Q: What does r2SCAN+rVV10 give for monoclinic Na2(HPO3F)2·5H2O (space group C2/c, no. 15)?
A: The elastic constant C46 is -2.0 GPa.

Task: estimate the r2SCAN result for Sr2NiIr2 (space group Immm).
Answer: elastic constant C11 162 GPa, elastic constant C12 92.3 GPa, elastic constant C13 37.3 GPa, elastic constant C22 255 GPa, elastic constant C23 52.2 GPa and elastic constant C33 128 GPa

Q: What does r2SCAN give for Zr10CrSb4As (space group I422)?
A: The elastic constant C11 is 223 GPa, the elastic constant C12 is 87.5 GPa, the elastic constant C13 is 62.6 GPa, the elastic constant C33 is 188 GPa, the elastic constant C44 is 44.4 GPa and the elastic constant C66 is 80.7 GPa.

Task: estimate the r2SCAN result for cubic Co1 Hf1 Ir1 Sc1 (space group F-43m, no. 216).
Answer: elastic constant C11 266 GPa, elastic constant C12 116 GPa and elastic constant C44 85.6 GPa

Q: What does r2SCAN give for tetragonal Cu1 Rh4 (space group I4/m, no. 87)?
A: The elastic constant C11 is 391 GPa, the elastic constant C12 is 179 GPa, the elastic constant C13 is 198 GPa, the elastic constant C33 is 369 GPa, the elastic constant C44 is 156 GPa and the elastic constant C66 is 140 GPa.

Q: What does r2SCAN+U give for monoclinic manganese(IV) carbonate (space group P21/c, no. 14)?
A: The elastic constant C11 is 206 GPa, the elastic constant C12 is 26.1 GPa, the elastic constant C13 is 30.2 GPa, the elastic constant C22 is 42.6 GPa, the elastic constant C23 is 52.4 GPa and the elastic constant C33 is 142 GPa.

Task: estimate the r2SCAN result for Hf5VSi4 (space group P4/m).
Answer: elastic constant C11 304 GPa, elastic constant C12 62.8 GPa, elastic constant C13 96.5 GPa, elastic constant C33 240 GPa, elastic constant C44 135 GPa and elastic constant C66 96.3 GPa

Task: estimate the r2SCAN result for monoclinic Mg1 Pd1 Si1 (space group P21/c, no. 14).
Answer: elastic constant C46 9.3 GPa

Task: estimate the r2SCAN+rVV10 result for triclinic C9H7FO2S (space group P-1, no. 2).
Answer: elastic constant C24 -4.1 GPa, elastic constant C25 -2.7 GPa, elastic constant C26 0.9 GPa, elastic constant C34 -0.3 GPa, elastic constant C35 -2.4 GPa and elastic constant C36 5.4 GPa

Q: What does r2SCAN+U give for triclinic Co1 O8 P2 Sr1 Zn1 (space group P-1, no. 2)?
A: The elastic constant C45 is 0.2 GPa, the elastic constant C46 is 3.0 GPa and the elastic constant C56 is 5.9 GPa.

Task: estimate the r2SCAN result for monoclinic Ge1 La2 Ni2 (space group C2/c, no. 15).
Answer: elastic constant C44 34.0 GPa, elastic constant C55 29.9 GPa, elastic constant C66 31.5 GPa, elastic constant C15 -3.1 GPa, elastic constant C25 9.6 GPa and elastic constant C35 -1.3 GPa

Task: estimate the r2SCAN+rVV10 result for cubic I8 Na6 Sr1 (space group Fm-3m, no. 225).
Answer: elastic constant C11 34.1 GPa, elastic constant C12 7.3 GPa and elastic constant C44 7.8 GPa

Task: estimate the r2SCAN result for orthorhombic Pd1 Sr1 Tl2 (space group Cmcm, no. 63).
Answer: elastic constant C11 62.8 GPa, elastic constant C12 48.8 GPa, elastic constant C13 56.7 GPa, elastic constant C22 58.2 GPa, elastic constant C23 31.4 GPa and elastic constant C33 67.1 GPa

Q: What does r2SCAN+U give for trigonal Ba3 Fe2 In1 O8 (space group P-3m1, no. 164)?
A: The elastic constant C11 is 150 GPa, the elastic constant C12 is 58.4 GPa, the elastic constant C13 is 55.9 GPa, the elastic constant C33 is 213 GPa, the elastic constant C44 is 35.8 GPa and the elastic constant C14 is -3.8 GPa.

Task: estimate the r2SCAN+U result for triclinic Ba8 Fe8 O21 (space group P1, no. 1).
Answer: elastic constant C44 47.9 GPa, elastic constant C55 36.5 GPa, elastic constant C66 59.9 GPa, elastic constant C14 -17.9 GPa, elastic constant C15 -3.0 GPa and elastic constant C16 1.3 GPa

Q: What does r2SCAN give for monoclinic Al7 Zn3 (space group C2/m, no. 12)?
A: The elastic constant C11 is 135 GPa, the elastic constant C12 is 71.9 GPa, the elastic constant C13 is 64.9 GPa, the elastic constant C22 is 128 GPa, the elastic constant C23 is 67.9 GPa and the elastic constant C33 is 134 GPa.